| compound | case | method | remark | H/D isotope effect on diffusivity (DH/DD) at 100 °C | H/D isotope effect on diffusivity (DH/DD) at 200 °C | H/D isotope effect on diffusivity (DH/DD) at 300 °C | H/D isotope effect on diffusivity (DH/DD) at 400 °C |
|---|---|---|---|---|---|---|---|
| hydrogen interstitial in low-density a-InGaZnO4 with a density of 5.24 g cm⁻³ | 168-atom sample no. 8 | r2SCAN + transition-state theory | a learned potential made the glass; not checked against measurements | 3.1 | 2.5 | 2.1 | 1.9 |